Crystal, Space group, System, Theory, Remark, Result
Ta2C, -, "(10-10)-cut slab, ca. 8 Å thick, outermost tantalum exchanged for titanium", r²SCAN, -, density of states within about 0.2 eV of the Fermi level 0.482 states/eV per atom; spin polarisation near the Fermi level 40.35 %
TiAl, P-6m2, "(11-20) surface, d_slab = 5.8 Å", GGA-PBEsol, -, density of states within about 0.2 eV of the Fermi level 0.693 states/eV per atom
Ni, -, "(110) surface, d_slab = 14.7 Å", GGA-PBEsol, -, density of states within about 0.2 eV of the Fermi level 1.747 states/eV per atom; spin polarisation near the Fermi level -80.93 %; largest spin moment on one atom 0.753 μB
HfTa2Ge2Si4, -, "(001)-cut slab, about 13 Å thick, orientation given in the ordered crystal's axes, with gallium in place of the outermost silicon", rSCAN, -, density of states within about 0.2 eV of the Fermi level 0.401 states/eV per atom
Ti4HgPbC2, P-6m2, "(11-20) surface, d_slab = 4.7 Å", GGA-PBEsol, -, density of states within about 0.2 eV of the Fermi level 0.738 states/eV per atom
Pd, -, "(110) surface, d_slab = 16.4 Å", vdW-DF-C09, -, density of states within about 0.2 eV of the Fermi level 2.192 states/eV per atom
beta-FeB, Pnma, "(010) surface, d_slab = 5.9 Å", GGA-PBEsol, -, density of states within about 0.2 eV of the Fermi level 0.972 states/eV per atom; spin polarisation near the Fermi level -51.46 %; largest spin moment on one atom 1.612 μB
C2As2Te, P-3m1, "sheet, 1 layer", LDA, -, density of states within about 0.2 eV of the Fermi level 0.246 states/eV per atom
TaW2, Fmmm, "(001) surface, d_slab = 13.5 Å", r²SCAN, -, density of states within about 0.2 eV of the Fermi level 0.578 states/eV per atom
TiTaGe2Si2, C2, "(100) surface, d_slab = 8.5 Å", GGA-PBE, -, density of states within about 0.2 eV of the Fermi level 0.582 states/eV per atom
PdSi, P213, "(001) surface, 9.7 Å film", GGA-PBEsol, -, density of states within about 0.2 eV of the Fermi level 0.363 states/eV per atom
ZrSnTe, P4/nmm, -, GGA-PBE, doubtful, density of states within about 0.2 eV of the Fermi level 0.217 states/eV per atom
Li2AgP, P63/mmc, "(0001) surface, d_slab = 7.7 Å", GGA-PBEsol, -, density of states within about 0.2 eV of the Fermi level 0.082 states/eV per atom
NbWMo, Fmm2, -, GGA-PBE, -, density of states within about 0.2 eV of the Fermi level 0.481 states/eV per atom; mean Fermi velocity 8.103 10⁵ m/s
CrPI, R3m, "2D slab, number of layers: 4", GGA-PBE, -, density of states within about 0.2 eV of the Fermi level 0.595 states/eV per atom; spin polarisation near the Fermi level 98.24 %; largest spin moment on one atom 2.296 μB
TaNbAl6, C2/m, -, rev-vdW-DF2, -, density of states within about 0.2 eV of the Fermi level 0.139 states/eV per atom
silver subfluoride (Ag2F), P-3m1, "(11-20) surface, 7.6 Å film", GGA-PBE, -, density of states within about 0.2 eV of the Fermi level 0.127 states/eV per atom
CoAg, R-3m, "(10-10) surface, d_slab = 6.2 Å", GGA-PBEsol, -, density of states within about 0.2 eV of the Fermi level 1.143 states/eV per atom; spin polarisation near the Fermi level -73.95 %; largest spin moment on one atom 1.814 μB
TaSSe, P63mc, "2D slab, number of layers: 2", vdW-DF-C09, -, density of states within about 0.2 eV of the Fermi level 0.810 states/eV per atom
MoP2, Cmc21, "(010) surface, d_slab = 16.8 Å", WC, -, density of states within about 0.2 eV of the Fermi level 0.243 states/eV per atom
HfZr2N3, P-3m1, -, GGA-PBE, -, density of states within about 0.2 eV of the Fermi level 0.294 states/eV per atom
AlFe2Si, Fm-3m, "(110) surface, d_slab = 5.9 Å", GGA-PBE, doubtful, density of states within about 0.2 eV of the Fermi level 1.394 states/eV per atom
TaP4, P4/mmm, "(101) surface, d_slab = 8.1 Å", r²SCAN, -, density of states within about 0.2 eV of the Fermi level 0.516 states/eV per atom
NbSiC2, P63mc, "(10-10) surface, d_slab = 8.2 Å", GGA-PBEsol, -, density of states within about 0.2 eV of the Fermi level 0.274 states/eV per atom
PbTi3, P63/mmc, "(0001) surface, 4.7 Å film", LDA, -, density of states within about 0.2 eV of the Fermi level 1.921 states/eV per atom
AgAl5, C2/m, "(100) surface, 21.2 Å film", r²SCAN, doubtful, density of states within about 0.2 eV of the Fermi level 0.362 states/eV per atom
In, Fm-3m, "(001) surface, d_slab = 9.2 Å", LDA, -, density of states within about 0.2 eV of the Fermi level 0.420 states/eV per atom
LaRhSi3, I4mm, "(100) surface, d_slab = 6.4 Å", GGA-PBEsol, -, density of states within about 0.2 eV of the Fermi level 0.419 states/eV per atom
GaSbTe3, R3m, -, LDA, -, density of states within about 0.2 eV of the Fermi level 0.341 states/eV per atom
YHg, Pm-3m, "(110) surface, d_slab = 10.4 Å", r²SCAN, -, density of states within about 0.2 eV of the Fermi level 1.060 states/eV per atom
fluorite-type TiH2, -, -, AM05, -, density of states within about 0.2 eV of the Fermi level 0.569 states/eV per atom; mean Fermi velocity 1.944 10⁵ m/s
W4Mo, C2/m, "(100) surface, d_slab = 6.4 Å", GGA-PBEsol, -, density of states within about 0.2 eV of the Fermi level 1.008 states/eV per atom